Crystal & Space group & Functional & Result \\
\hline
SnCd$_{4}$Se$_{5}$ & No. 82 & DFT (PBEsol) & shear modulus (Hill average) 4.14 GPa; Young's modulus (Hill average) 12.07 GPa; elastic constant C11 53.00 GPa; elastic constant C12 44.64 GPa; elastic constant C13 43.68 GPa \\
Ba$_{2}$AuP & No. 225 & mBJ & mean electron effective mass 0.21 electron masses \\